Simulation summary

ordered Mg0.5Zn0.5O [R-3m] (+1.6% [0001] uniaxial strain) was studied in PBEsol+U, where its theoretical Eg equals 2.76 eV. As measured, Mg0.5Zn0.5O (alloy) has a band gap of 4.5 eV (film, metastable solid solution).
Co4 Ge4 Zr3 [Immm] was studied in PBEsol, where its theoretical Eg equals 0.00 eV.
H2 O2 Sc1 Y1 [P-4m2] was studied in HSE06, where its theoretical Eg equals 4.41 eV.
Within HSE06, Au3 La2 Si1 [Pmm2] is found to have a theoretical Eg of 0.00 eV.